DFT results

formula & space group & system & method & result \\
\hline
Rh (metallic rhodium) & Fm-3m & Co solute atom at the (111) surface, unreconstructed stepped (332) surface, 12.3 Å wide terraces, close-packed B steps with triangular microfacets, one first-layer Rh at the step bottom replaced by Co every 8.0 Å along the step & DFT (PBEsol) & μ(Co) 1.7 Bohr magnetons \\
AlMo3 & Pm-3n & vacancy-mediated Co diffusion, substitutional on the Mo site, paired with V_Mo & optB86b-vdW on r2SCAN geometries & local magnetic moment on Co in the most stable configuration 0 Bohr magnetons \\